[transition-state theory on HSE06-D3(BJ)//r²SCAN+rVV10] beta-Si3N4 (0001) with 6.0 OH and 6.0 NH groups per nm², tetrakis(dimethylamido)hafnium adsorbed on a full inhibitor layer of bis(dimethylamino)dimethylsilane (bound by SiMe2(NMe2)2 + H* → SiC4H12N* + C2H7N; 2.0 per nm²), supercell area of 1.50 nm² (remark: not checked against measurements; the slab has a lower form; with estimated vibrations): lg(k_des/s⁻¹), molecular desorption, T = 150 °C = 12.5
[transition-state theory on rev-vdW-DF2//r²SCAN+rVV10] amorphous SiO2 with 4.1 OH per 100 Å² of surface, Hf(NO3)4 adsorbed on a full inhibitor layer of (dimethylamino)trimethylsilane (bound by SiMe3(NMe2) + H* → SiC3H9* + C2H7N; 2.8 per nm²), supercell area of 1.45 nm² (remark: not checked against measurements; one patch of a glass that a learned potential made; the slab has a lower form; with estimated vibrations): lg(k_des/s⁻¹), molecular desorption, T = 150 °C = 12.2
[transition-state theory on rev-vdW-DF2//r²SCAN+rVV10] amorphous HfO2 with 6.7 OH per 100 Å² of surface, (cyclopentadienyl)tris(dimethylamido)hafnium adsorbed on a full inhibitor layer of acetylacetone (enol) (bound by Hacac + OH* → C5H7O2* + H2O; 3.3 per nm²), less one molecule per cell,, supercell area of 1.19 nm² (remark: not checked against measurements; one patch of a glass that a learned potential made; with estimated vibrations): lg(k_des/s⁻¹), molecular desorption, T = 150 °C = 12.8
[transition-state theory on HSE06-D3(BJ)//r²SCAN+rVV10] amorphous Al2O3 with 7.2 OH per 100 Å² of surface, H2 adsorbed on a full inhibitor layer of ethanethiol (bound by EtSH + OH* → C2H5S* + H2O; 4.5 per nm²), supercell area of 1.11 nm² (remark: r2SCAN+rVV10 missed its lab check on layers' densities and losses; one patch of a glass that a learned potential made; the slab has a lower form): lg(k_des/s⁻¹), molecular desorption, T = 250 °C = 13.0, lg(k_des/s⁻¹), molecular desorption, T = 350 °C = 13.0, lg(k_des/s⁻¹), molecular desorption, T = 450 °C = 12.9
[transition-state theory on rev-vdW-DF2//r²SCAN+rVV10] clean (0001) surface of ruthenium, tetrakis(dimethylamido)hafnium adsorbed on a full inhibitor layer of C6H6 (bound by C6H6 → C6H6*; 2.5 per nm²), supercell area of 1.57 nm² (remark: not checked against measurements; with estimated vibrations): lg(k_des/s⁻¹), molecular desorption, T = 150 °C = 12.1
[transition-state theory on rev-vdW-DF2//r²SCAN+rVV10] clean (110) surface of tungsten, bis(ethylcyclopentadienyl)ruthenium adsorbed on a full inhibitor layer of pyridine (bound by pyridine → C5H4N* + ½ H2; 4.7 per nm²), supercell area of 1.48 nm² (remark: not checked against measurements; with estimated vibrations): lg(k_des/s⁻¹), molecular desorption, T = 150 °C = 11.8
[transition-state theory on rev-vdW-DF2//r²SCAN+rVV10] clean (111) surface of copper, tetrakis(dimethylamido)hafnium adsorbed on a full inhibitor layer of thiophene (bound by thiophene → C4H3S* + ½ H2; 4.7 per nm²), less one molecule per cell,, supercell area of 1.48 nm² (remark: not checked against measurements; with estimated vibrations): lg(k_des/s⁻¹), molecular desorption, T = 150 °C = 12.2
[transition-state theory on rev-vdW-DF2//r²SCAN+rVV10] TiN (100), bare, WCl5 adsorbed on a full inhibitor layer of butanethiol (bound by BuSH → C4H9S* + ½ H2; 5.6 per nm²), supercell area of 1.78 nm² (remark: not checked against measurements; the reference layer relaxed to a lower form; with estimated vibrations): lg(k_des/s⁻¹), molecular desorption, T = 250 °C = 12.9